Computed values

rMGGAC gives a Ba atom occupying a La lattice site (Ba(La)) in LaCoH6 in R-3m (substitution level 1/4) a net spin moment of the cell of 1 μB and a largest spin moment on one atom of 0.386 μB.

PBEsol predicts that LaYMo2O8 in I-4m2 has a magnetic moment of 0.16 μB per atom.

PBEsol gives Mn2FeNi in Cm a lattice constant a of 8.890 Å, a lattice constant b of 2.443 Å, a lattice constant c of 4.249 Å, a density of 9.170 g/cm³, a mean distance to the nearest neighbour of 2.389 Å and a mean distance from Ni to its 12 nearest neighbours of 2.434 Å.

r²SCAN+SOC predicts that a Sn atom occupying a Si lattice site (Sn(Si)) (site 7 of 11) in Si11C3 in Cm (substitution level 1/33) (remark: doubtful: it includes the strain energy of another functional's geometry) has a substitution energy of 1.62 eV.

r2SCAN predicts that a (10-10) film of Sc3RhNi2Sn3 (about 13 Å thick (on the ordered crystal's own axes), with Y for the outermost Sc) has a density of states within about 0.2 eV of the Fermi level of 0.590 states/eV per atom.

r2SCAN predicts that the (100) surface plane of La2NBi in P4/nmm (7.2 Å thick) has a mean distance to the nearest neighbour of 2.586 Å, a distance between the film's outermost nuclei of 4.881 Å and a shortest distance between two atoms of 2.156 Å.

HSE06 gives the (110) surface plane of Sc3HfCu2 in P4/mmm (9.0 Å thick) a calculated band gap of 0.00 eV.

HSE06 predicts that Cu substituting for Rh in RhZn2Ga in P4/mmm (1 in 8) has a density of states within about 0.4 eV of the Fermi level of 0.283 states/eV per atom.